Simulation summary

Task: estimate the harmonic transition-state theory on optB88-vdW//rev-vdW-DF2 result for surface decomposition of Ru(C2H4)* to Ru* + C2H4* over Ru(10-11) (remark: the same calculation in rev-vdW-DF2 missed its lab check on barriers; DFT didn't follow the whole path).
Answer: log10(k_f/s⁻¹) at 200 °C 7.9, log10(k_f/s⁻¹) at 300 °C 8.6, log10(k_f/s⁻¹) at 400 °C 9.0 and 300 °C reverse rate constant per site at unit coverages, log10(k/s⁻¹) 8.8

Task: estimate the ωB97M-V//r2SCAN+rVV10 result for InMe3 adsorbed on fluorinated monoclinic HfO2(001), with 7.6 bridging F per nm² (coverage 0.95 per nm², intact) (remark: not checked against measurements; one of several forms of this termination; the surface is metastable, as it has a lower form).
Answer: adsorption energy (negative if bound) -1.24 eV

Q: What does ωB97M-V//ωB97X-D3(BJ) give for MoCl5 + CH3OH → Mo(CH3O)Cl4 + HCl (gas-phase protonolysis) (remark: this method missed its lab check on activation energies)?
A: The ΔH‡(298 K) relative to separated reactants on the doublet surface is -1.7 kJ mol⁻¹.

Task: estimate the r2SCAN+rVV10 result for a surface Si atom (bonded to 4 O, and to S of the adsorbate; 1.5 Å below the adsorbate-free surface's top heavy atom) beside intact adsorbed HexSH on dried amorphous SiO2, with strained, exposed Si and 1.4 free OH per nm² (coverage 0.69 per nm²) (remark: one small patch, and a learned potential made the glass; the surface is metastable, as it has a lower form).
Answer: shortest Si–O bond length 1.69 Å, maximum Si–O bond length 1.73 Å and substrate–adsorbate bond distance d(Si–S) 2.34 Å

Task: estimate the RPBE-D3//r2SCAN+rVV10 result for an amorphous Si2N2O surface (NH2: 1.7 nm⁻², OH: 3.4 nm⁻², NH: 3.4 nm⁻²) with adsorbed WF6 (coverage 0.85 per nm², intact) (remark: not checked against measurements; one small patch, and a learned potential made the glass; the surface is metastable, as it has a lower form; a bond of the surface opens).
Answer: adsorption energy (negative if bound) -0.77 eV

Task: estimate the HSE06-D3(BJ)//r2SCAN+rVV10 result for the ligand transfer F* + AlCl(CH3)2 → CH3* + AlFCl(CH3), which hands CH3 to a top Ga atom (originally bonded to 3 F and 2 O) on fluorinated β-Ga2O3(010) with 11.6 F/nm² (1.37 nm² cell) (remark: r2SCAN+rVV10 missed its lab check on barriers; a higher saddle may lie on the way; the saddle covers only a later part of the step; the saddle covers only part of the step; the saddle may be that of another motion; the surface is metastable, as it has a lower form).
Answer: reverse barrier from the adsorbed products 0.24 eV

Q: What does r2SCAN give for Rh on Si's site in β-Si3N4 in P63/m (net spin 2 μB at charge -1 and 3 μB at charge -2) (remark: such values missed their lab check)?
A: The full width at half maximum of the emission band at 0 K for electron capture at charge -1 is 0.53 eV and the emission FWHM at 0 K for hole capture in charge state -2 is 0.48 eV.

Task: estimate the ωB97X-D3(BJ) result for the gas-phase silylation ScCp2Cl + SiH4 → Sc(SiH3)Cp2 + HCl.
Answer: activation entropy at 298 K and 1 bar relative to the separated reactants on the singlet surface -145.9 J/(mol K) and ZPE(TS) − ΣZPE(isolated reactants) for the singlet path -1.4 kJ mol⁻¹

Q: What does TASK give for a Ga vacancy near the interface of Al2O3 on GaN(0001) (6.1 Å into the GaN from interface 1, the Ga face, (0001), of GaN against Al2O3, at a site bonded to 4 N) (remark: one site in one model; the defect moves or rebonds away from this site; the same calculation in HSE06 missed its lab check)?
A: The spacing of the (q/q−1) and (q+1/q) charge transition levels, U_eff = ε(q/q−1) − ε(q+1/q), at q = +3 is 1.20 eV.

Task: estimate the LC-ωPBE-D3(BJ)/SMD//B3LYP-D4 with no outer waters and a literature proton hydration energy result for the aqueous equilibrium [HfCl(OH)(H2O)6]²⁺ + Cl⁻ + H⁺ ⇌ [HfCl2(H2O)5]²⁺ + 2 H2O (remark: not checked against measurements, and ωB97M-V/SMD's mean absolute error on binding constants is 8.1 log units).
Answer: decimal logarithm of the equilibrium constant K at 25 °C 4.6

Task: estimate the HSE06 on r2SCAN geometries result for an O atom (bonded to 1 In, 1 Ga and 2 Zn; 2.85 Å from the defect) at interstitial H (charge -1; as H on metal; nearest metals Zn at 1.7 Å, Zn at 1.8 Å, Zn at 2.7 Å, Zn at 3.1 Å and Zn at 3.2 Å) in amorphous multicomponent oxide with In, Ga and Zn cations in a mole ratio of 5:1:6 (remark: such values missed their lab check; a learned potential made the glass; usually not the lowest form at this charge).
Answer: NQCC C_Q for ¹⁷O 3.49 MHz

Q: What does r2SCAN with half a core hole give for an O atom (neighbours Zn at 1.94 Å (which has 5 O), In at 2.04 Å (6 O), In at 2.05 Å (5 O); 3.16 Å from the defect) at an O vacancy (charge 0; the missing O was bonded to 3 In and 1 Zn; nearest metals In at 1.9 Å, In at 2.0 Å, In at 2.4 Å, Zn at 2.7 Å and Ga at 3.6 Å) in amorphous In-Ga-Zn oxide (In:Ga:Zn = 4:1:1) (remark: such values missed their lab check; a learned potential made the glass; it may ionize in a larger cell)?
A: The O K-edge XAS onset shift vs. the same atom in the defect-free structure is -0.38 eV and the O K-edge XANES centroid shift (same atom, with defect minus without) is -0.12 eV.